Compound; Symmetry; Method; Result
MgRh2Al; P4/mmm; r2SCAN; "average Bader charge of Mg 1.59 e; average Bader charge of Rh -1.81 e; average Bader charge of Al 2.03 e"
Ba2Ag; Pnma; r²SCAN+rVV10; "V_zz(Ag) 6.44 ×10²¹ V/m²; asymmetry parameter of the electric field gradient at Ag 0.20"
Cu3In; P6_3/mmc; r2SCAN; cell volume per atom 14 Å³ per atom
Mg3Rh2Pt; Cmmm; r2SCAN; formation enthalpy -0.6 eV atom⁻¹